BeAl2SiN4 (Pc); derived from diffusion Monte Carlo on cohesion (with LDA's fixed nodes) and from the RPA on formation and cohesion (on r2SCAN's orbitals); shortfall of the RPA's cohesive energy: 0.23 eV per atom
Cu2Al2Te3S (C2); r2SCAN+rVV10; volume: 24.5 Å³ per atom
Li3AgSe2 (Ibam); DFT (r2SCAN); shear modulus: 18 GPa; Young's modulus: 46 GPa
delafossite SmCuO2; DFT (r2SCAN); shear modulus: 31 GPa; Young's modulus: 87 GPa